[HSE06@PBE] NbO5Ta (Pmm2): calculated widest gap in the density of states around E_F = 3.953 eV, calculated E_LUMO − E_HOMO = 3.953 eV